An In atom (bonded to 6 O; 3.78 Å from the defect) at an O vacancy holding one H (charge -1; as H on metal; the missing O was bonded to 3 In and 1 Ga; nearest metals Ga at 1.8 Å, In at 2.2 Å, In at 2.4 Å, In at 2.5 Å and Ga at 3.4 Å) in amorphous In-Ga-Zn oxide (In:Ga:Zn = 2:1:2) was studied in r2SCAN meta-GGA (remark: such values missed their lab check, which had only other elements; a learned potential made the glass; it may ionize in a larger cell; metals trap two of the electrons, and in HSE06 such forms are almost never as stable as charge +1), where its ¹¹⁵In nuclear quadrupole coupling constant (C_Q) equals -263 MHz and its asymmetry parameter of the nuclear quadrupole interaction equals 0.74.
An In atom (bonded to 5 O at 2.09 to 2.20 Å) in amorphous InGaZnO4 (cooled at 3 K/ps) (defect-free, quenched sample 6) was studied in LAK on r2SCAN geometries (remark: such values missed their lab check, which had only other elements; a learned potential made the glass), where its ¹¹⁵In nuclear quadrupole coupling constant (C_Q) equals 292 MHz.
An In atom (bonded to 6 O; 3.93 Å from the defect) at interstitial H (charge -1; as a hydroxyl; nearest metals Ga at 2.5 Å, Ga at 2.5 Å, Ga at 2.8 Å, In at 2.8 Å and In at 3.0 Å) in amorphous In-Ga-Zn oxide (In:Ga:Zn = 1:2:1) was studied in HSE06 on r2SCAN geometries (remark: such values missed their lab check, which had only other elements; a learned potential made the glass; it may ionize in a larger cell; metals trap two of the electrons, and in HSE06 such forms are almost never as stable as charge +1; includes a lasting rearrangement of the glass), where its ¹¹⁵In nuclear quadrupole coupling constant (C_Q) equals -207 MHz.
An In atom (bonded to 5 O at 2.03 to 2.47 Å) in amorphous In-Ga-Zn oxide (In:Ga:Zn = 1:3:2) (defect-free, quenched sample 6) was studied in r2SCAN with semicore states (remark: such values missed their lab check, which had only other elements; a learned potential made the glass), where its ¹¹⁵In nuclear quadrupole coupling constant (C_Q) equals -408 MHz.
Within r2SCAN with semicore states, an In atom (bonded to 5 O at 2.09 to 2.17 Å) in amorphous In-Ga-Zn-O (In:Ga:Zn = 2:1:3) (quenched sample no. 7, free of defects) (remark: such values missed their lab check, which had only other elements; a learned potential made the glass) is found to have a ¹¹⁵In nuclear quadrupole coupling constant (C_Q) of 280 MHz.
An In atom (bonded to 6 O; to 5 O without the defect; 2.82 Å from the defect) at interstitial H (charge +1; as a hydroxyl; nearest metals In at 2.7 Å, Zn at 2.7 Å, In at 2.8 Å, In at 2.9 Å and In at 3.2 Å) in amorphous In-Zn oxide (In:Zn = 5:1) was studied in r2SCAN meta-GGA (remark: such values missed their lab check, which had only other elements; a learned potential made the glass; includes a lasting rearrangement of the glass), where its ¹¹⁵In nuclear quadrupole coupling constant (C_Q) equals 340 MHz and its asymmetry parameter of the nuclear quadrupole interaction equals 0.26.
An In atom (bonded to 5 O; 2.71 Å from the defect) at interstitial H (charge +1; as a hydroxyl; nearest metals Zn at 2.3 Å, In at 2.5 Å, In at 2.5 Å, In at 2.7 Å and In at 2.8 Å) in amorphous In-Zn oxide (In:Zn = 1:3) was studied in LAK on r2SCAN geometries (remark: such values missed their lab check, which had only other elements; a learned potential made the glass), where its ¹¹⁵In nuclear quadrupole coupling constant (C_Q) equals -189 MHz.
Within HSE06 on r2SCAN geometries, an In atom (bonded to 5 O; 3.61 Å from the defect) at an O vacancy (charge +2; the missing O was bonded to 2 In and 1 Ga; nearest metals Ga at 2.0 Å, In at 2.0 Å, In at 2.5 Å, In at 3.4 Å and In at 3.4 Å) in amorphous In-Ga oxide (In:Ga = 2:1) (remark: such values missed their lab check, which had only other elements; a learned potential made the glass) is found to have a ¹¹⁵In nuclear quadrupole coupling constant (C_Q) of -164 MHz.
An In atom (bonded to 4 O and 1 H; to 5 O without the defect; 2.39 Å from the defect) at an O vacancy holding two H (charge +2; as one H on metal and a hydroxyl; the missing O was bonded to 4 In; nearest metals In at 2.0 Å, In at 2.3 Å, In at 2.4 Å, In at 2.9 Å and In at 4.0 Å) in am-In2O3 was studied in LAK on r2SCAN geometries (remark: such values missed their lab check, which had only other elements; a learned potential made the glass), where its ¹¹⁵In nuclear quadrupole coupling constant (C_Q) equals -178 MHz.
An In atom (bonded to 5 O; 3.40 Å from the defect) at interstitial H (charge -1; as a hydroxyl; nearest metals Ga at 2.3 Å, Zn at 2.6 Å, In at 2.7 Å, Ga at 2.8 Å and In at 2.8 Å) in amorphous In-Ga-Zn-O (In:Ga:Zn = 3:1:2) was studied in LAK on r2SCAN geometries (remark: such values missed their lab check, which had only other elements; a learned potential made the glass; it may ionize in a larger cell; metals trap two of the electrons, and in HSE06 such forms are almost never as stable as charge +1), where its ¹¹⁵In nuclear quadrupole coupling constant (C_Q) equals 231 MHz.
An In atom (bonded to 5 O at 2.03 to 2.23 Å) in a-InGaO (In:Ga = 3:1) (quenched sample no. 5, free of defects) was studied in LAK on r2SCAN geometries (remark: such values missed their lab check, which had only other elements; a learned potential made the glass; the sign means little, as η is near 1), where its ¹¹⁵In nuclear quadrupole coupling constant (C_Q) equals -249 MHz.
An In atom (with a share of the trapped electrons; neighbours O at 2.15, 2.15, 2.16 and 2.32 Å; nearest metal Ga at 2.96 Å; 1.74 Å from the defect) at an O vacancy (charge 0; the missing O was bonded to 3 In and 1 Ga; nearest metals In at 1.7 Å, Ga at 1.8 Å, In at 2.2 Å, In at 2.6 Å and Ga at 3.0 Å) in a-InGaO (In:Ga = 1:1) was studied in HSE06 on r2SCAN geometries (remark: such values missed their lab check, which had only other elements; a learned potential made the glass), where its ¹¹⁵In nuclear quadrupole coupling constant (C_Q) equals 161 MHz and its asymmetry parameter of the nuclear quadrupole interaction equals 0.52.
Within r2SCAN meta-GGA, an In atom (bonded to 5 O; 3.51 Å from the defect) at an O vacancy holding one H (charge -1; as H on metal; the missing O was bonded to 2 In and 2 Zn; nearest metals Zn at 1.7 Å, In at 2.2 Å, Zn at 2.3 Å, In at 2.6 Å and Zn at 3.7 Å) in amorphous In-Ga-Zn-O (In:Ga:Zn = 3:1:1) (remark: such values missed their lab check, which had only other elements; a learned potential made the glass; it may ionize in a larger cell; metals trap two of the electrons, and in HSE06 such forms are almost never as stable as charge +1) is found to have a ¹¹⁵In nuclear quadrupole coupling constant (C_Q) of 217 MHz and an asymmetry parameter of the nuclear quadrupole interaction of 0.81.
An In atom (bonded to 4 O; to 5 O without the defect; 2.34 Å from the defect) at an O vacancy (charge +2; the missing O was bonded to 3 In and 1 Ga; nearest metals Ga at 2.2 Å, In at 2.3 Å, In at 2.8 Å and Ga at 3.9 Å) in amorphous In-Ga-Zn-O (In:Ga:Zn = 10:1:1) was studied in HSE06 on r2SCAN geometries (remark: such values missed their lab check, which had only other elements; a learned potential made the glass; includes a lasting rearrangement of the glass), where its ¹¹⁵In nuclear quadrupole coupling constant (C_Q) equals -185 MHz.
An In atom (bonded to 5 O; 3.97 Å from the defect) at an O vacancy (charge 0; the missing O was bonded to 1 In, 1 Ga and 2 Zn; nearest metals Ga at 1.6 Å, Zn at 1.7 Å, In at 2.1 Å, Zn at 2.6 Å and Ga at 3.3 Å) in amorphous In-Ga-Zn-O (In:Ga:Zn = 1:1:4) was studied in r2SCAN meta-GGA (remark: such values missed their lab check, which had only other elements; a learned potential made the glass), where its ¹¹⁵In nuclear quadrupole coupling constant (C_Q) equals 66 MHz and its asymmetry parameter of the nuclear quadrupole interaction equals 0.71.
An In atom (neighbours O at 2.10, 2.14, 2.32, 2.33 and 2.44 Å; H at 1.85 Å; nearest metal In at 3.15 Å; 1.85 Å from the defect) at an O vacancy holding one H (charge +1; as H on metal; the missing O was bonded to 3 In; nearest metals In at 2.1 Å, In at 2.3 Å, In at 2.5 Å, In at 3.1 Å and In at 3.2 Å) in amorphous In-Ga-Zn-O (In:Ga:Zn = 4:1:1) was studied in r2SCAN meta-GGA (remark: such values missed their lab check, which had only other elements; a learned potential made the glass; the sign means little, as η is near 1), where its ¹¹⁵In nuclear quadrupole coupling constant (C_Q) equals -260 MHz and its asymmetry parameter of the nuclear quadrupole interaction equals 0.95.
Within HSE06 on r2SCAN geometries, an In atom (with a share of the trapped electrons; neighbours O at 2.09, 2.17, 2.17, 2.23 and 2.35 Å; nearest metal Ga at 2.73 Å; 4.86 Å from the defect) at interstitial H (charge -1; as a hydroxyl; nearest metals Ga at 2.4 Å, Ga at 2.5 Å, Ga at 2.5 Å, In at 2.9 Å and Ga at 3.2 Å) in a-InGaO (In:Ga = 1:2) (remark: such values missed their lab check, which had only other elements; a learned potential made the glass; metals trap two of the electrons, and in HSE06 such forms are almost never as stable as charge +1) is found to have a ¹¹⁵In nuclear quadrupole coupling constant (C_Q) of -116 MHz and an asymmetry parameter of the nuclear quadrupole interaction of 0.32.
An In atom (bonded to 6 O at 2.04 to 2.38 Å) in amorphous In-Ga-Zn-O (In:Ga:Zn = 2:3:1) (quenched sample no. 7, free of defects) was studied in r2SCAN with semicore states (remark: such values missed their lab check, which had only other elements; a learned potential made the glass), where its ¹¹⁵In nuclear quadrupole coupling constant (C_Q) equals -122 MHz.
An In atom (bonded to 5 O; 2.48 Å from the defect) at an O vacancy holding one H (charge -1; as H on metal; the missing O was bonded to 2 In and 2 Zn; nearest metals Zn at 2.1 Å, Zn at 2.2 Å, In at 2.5 Å, In at 2.5 Å and In at 3.2 Å) in a-InZnO (In:Zn = 2:1) was studied in r2SCAN meta-GGA (remark: such values missed their lab check, which had only other elements; a learned potential made the glass; the structure isn't a minimum in HSE06; it may ionize in a larger cell; metals trap two of the electrons, and in HSE06 such forms are almost never as stable as charge +1; includes a lasting rearrangement of the glass), where its ¹¹⁵In nuclear quadrupole coupling constant (C_Q) equals 400 MHz and its asymmetry parameter of the nuclear quadrupole interaction equals 0.88.
Within LAK on r2SCAN geometries, an In atom (bonded to 5 O; 2.69 Å from the defect) at an O vacancy (charge +2; the missing O was bonded to 4 In; nearest metals In at 2.3 Å, In at 2.4 Å, In at 2.6 Å, In at 2.7 Å and Ga at 3.3 Å) in amorphous In-Ga-Zn-O (In:Ga:Zn = 3:2:1) (remark: such values missed their lab check, which had only other elements; a learned potential made the glass; the structure isn't a minimum in HSE06; the sign means little, as η is near 1) is found to have a ¹¹⁵In nuclear quadrupole coupling constant (C_Q) of -276 MHz.
Within r2SCAN meta-GGA, an In atom (bonded to 5 O; 2.61 Å from the defect) at an O vacancy holding one H (charge +1; as H on metal; the missing O was bonded to 2 In and 2 Zn; nearest metals In at 1.9 Å, Zn at 2.0 Å, Zn at 2.4 Å, In at 2.6 Å and Ga at 3.5 Å) in amorphous In-Ga-Zn-O (In:Ga:Zn = 5:1:3) (remark: such values missed their lab check, which had only other elements; a learned potential made the glass; the sign means little, as η is near 1) is found to have a ¹¹⁵In nuclear quadrupole coupling constant (C_Q) of 244 MHz and an asymmetry parameter of the nuclear quadrupole interaction of 0.95.
Within HSE06 on r2SCAN geometries, an In atom (with a share of the trapped electrons; neighbours O at 2.11, 2.12, 2.13 and 2.18 Å; nearest metal Zn at 2.83 Å; 2.09 Å from the defect) at an O vacancy (charge 0; the missing O was bonded to 3 In and 1 Zn; nearest metals Zn at 1.5 Å, In at 2.1 Å, In at 2.1 Å, In at 2.6 Å and In at 3.5 Å) in amorphous In-Ga-Zn-O (In:Ga:Zn = 2:1:1) (remark: such values missed their lab check, which had only other elements; a learned potential made the glass; it may ionize in a larger cell) is found to have a ¹¹⁵In nuclear quadrupole coupling constant (C_Q) of 153 MHz and an asymmetry parameter of the nuclear quadrupole interaction of 0.63.
Within r2SCAN meta-GGA, an In atom (bonded to 4 O; to 5 O without the defect; 2.75 Å from the defect) at an O vacancy holding two H (charge 0; as two H on metals; the missing O was bonded to 2 In and 2 Zn; nearest metals Zn at 1.9 Å, In at 2.4 Å, Zn at 2.6 Å, In at 2.8 Å and Zn at 3.0 Å) in a-InZnO (In:Zn = 1:2) (remark: such values missed their lab check, which had only other elements; a learned potential made the glass) is found to have a ¹¹⁵In nuclear quadrupole coupling constant (C_Q) of -110 MHz and an asymmetry parameter of the nuclear quadrupole interaction of 0.23.